Simulation summary

| Formula | Space group | System | Theory | Remark | Result |
|---|---|---|---|---|---|
| gaseous Rh(EtCp)(C2H4)2 | - | name: (ethylcyclopentadienyl)bis(ethylene)rhodium | r2SCAN-D4//ωB97X-D3(BJ) | not checked against measurements; the ion is at best metastable | electron affinity E(optimized neutral) − E(optimized anion) -0.02 eV; vertical photodetachment energy of the anion 0.51 eV |
| H-covered Si(001)-2×1, strained by +1.5% in its plane | - | neutral As atom on Si's site, 2.44 nm² cell | r2SCAN+rVV10 | this method missed its lab check | energy change on moving the atom from the ninth to the sixth layer -0.01 eV; segregation energy from the ninth atomic layer to the top atomic layer, with that site's H gone to the gas as ½ H2 (negative if favourable) -0.81 eV |
| InGaZnO<sub>4</sub> (IGZO) | P2/m | interstitial O, Ga and Zn ordered in rows, charge -1, spin 1/2, about Cs symmetry, nucleus: Zn with 5 O at 1.96 to 2.15 Å, 1.96 Å from the atom with the most spin, mean of 2 alike | r2SCAN on HSE06 geometries | this charge is never the stable one; the state is in doubt | C<sub>Q</sub>(⁶⁷Zn) -17.2 MHz; ∫(ρ↑ − ρ↓) dV over the atom's Voronoi cell -0.003 electrons |
| perovskite phase of SrTiO<sub>3</sub> | - | (111) film, +2% epitaxial strain, P1 phase, pseudocubic setting a ≤ b ≤ c | DFT (LDA) | the same calculation in r2SCAN+rVV10 missed its lab check; functionals give different space groups; the cell is polar, so this may be a frozen ferroelectric's response; r2SCAN+rVV10 missed a lab check of how strain shifts anatase's soft mode; omits the quantum motion that keeps real SrTiO3 non-polar | soft-mode frequency ω<sub>s</sub> in the a direction 52 1/cm; frequency of the soft mode polarized along b 40 1/cm; c-axis soft-mode frequency 40 1/cm; soft-mode share of the a-axis lattice permittivity 0.29; soft-mode share of the b-axis lattice permittivity 0.61; soft-mode fraction of the ionic dielectric constant along c 0.51 |
| amorphous Si3N4 with 4.3 NH2 and 4.3 NH per nm² | - | reaction N-H* + HfCl4 → N-HfCl3* + HCl at a full inhibitor layer of HCOOH (bound by HCOOH + NH2* → CHO2* + NH3; 4.3 per nm²), less one molecule per cell,, 1.16 nm² cell | r2SCAN+rVV10 | one patch of a glass that a learned potential made; the slab has a lower form | transition-state Bader charge of the reacting N atom -1.71 e; transition-state Bader charge of the reacting H atom 0.41 e; transition-state Bader charge of the reacting Hf atom 2.50 e; transition-state Bader charge of the reacting Cl atom -0.56 e |
| polar orthorhombic (Pca21) Hf0.5Zr0.5O2 with Fe on 18.8% of the cation sites and compensating vacancies on 4.69% of the O sites | - | stress-free, one quasi-random Hf13Zr13Fe6O61 cell, uniform polarization reversal with the polar and spacer layers swapping roles | DFT-PBEsol | not checked against measurements; an electronic state is unsure | energy of the polarization-reversed state with respect to the starting state, for a fixed dopant arrangement 37.1 meV per formula unit; spontaneous polarization P<sub>s</sub> (half the switched charge along c) 41.5 μC cm⁻² |
| α-quartz silicon dioxide | - | F in an interstitial position neighboring Si-site As, charge -1, spin 1/2, about C1 symmetry, nucleus: O with 1 Si at 1.60 Å and 1 As at 1.84 Å, 1.84 Å from the atom with the most spin | DFT-HSE06 | this charge is never the stable one | atomic p spin population ρ<sub>p</sub> (PAW sphere) 0.104 electrons |
| isolated Li atom dissolved in compacted a-SiO<sub>2</sub> | - | 0 charge state, average over supercells | HSE06 on r2SCAN geometries | not checked against measurements; the glass is a bond-switching model; charge or spin leaves the guest in some cells | E<sub>m</sub> for migration 10 Å away from the lowest-energy site 0.94 eV |